solid Zr2(acac)2(OiPr)6, molecular solid, space group: P$\bar{1}$, formula units per primitive cell: 1
functional: rev-vdW-DF2
remark: the volume may be wrong, to judge by measurements
mean Zr-O bond length: 2.108 Å
mean bridged Zr-Zr distance: 3.484 Å
shortest intermolecular H-H contact: 2.15 Å
shortest intermolecular C-H contact: 2.88 Å
shortest intermolecular C-C contact: 3.62 Å